| Formula | Case | Functional | Remark | Result |
|---|---|---|---|---|
| a-Al2O3 (7.2 OH/nm²) | reaction [C2H5O]* + HfCl4 → Cl* + [C2H5O]HfCl3 at a full inhibitor layer of ethanol (bound by EtOH + OH* → C2H5O* + H2O; 5.4 per nm²), 1.11 nm² supercell | rev-vdW-DF2//r2SCAN+rVV10 | not checked against measurements; from a constrained structure, not a true saddle; one patch of a glass that a learned potential made; the slab has a lower form | transition-state energy (relative to the separated reactants) -0.24 eV; activation barrier (from the adsorbed state) 0.44 eV |
| α-cristobalite SiO2(101) with 4.9 single silanols per nm² | etch step (*CH2)(*O)2SiF + HF(g) + NH3(g) → (*CH2)(*O)SiF2 + *OH + NH3(g) (HF breaking the Si-O back bond, with NH3 as the proton's relay; CH2 in place of one of the site's O neighbours), 1.63 nm² cell | r2SCAN+rVV10 | this method missed its lab check on barriers | transition-state energy (relative to the separated reactants) -0.51 eV; reverse barrier (from an intermediate) 0.13 eV |